r2SCAN gives LaNb2Ge2 in I4/mmm a rise of the highest Raman-active line for 1% of linear compression of 11.6 cm⁻¹.
PBEsol gives MnP-type IrSi in Pnma a rise of the highest Raman-active line for 1% of linear compression of 30.0 cm⁻¹.
r2SCAN gives monoclinic Al2 Ir1 Si2 in C2/m a rise of the highest Raman-active line for 1% of linear compression of 22.9 cm⁻¹.
r2SCAN gives monoclinic Ga2 Ir1 Si2 in C2/m a rise of the highest Raman-active line for 1% of linear compression of 21.2 cm⁻¹.